Simulation summary

When wurtzite Al0.67Sc0.33N co-doped with Ca (8.33% of cation sites) and Hf (8.33% of cation sites) (zero stress, one Al24Sc16Hf4Ca4N48 special quasirandom structure (SQS)) is calculated with r²SCAN+rVV10, the mean bond length of Ca is 2.284 Å.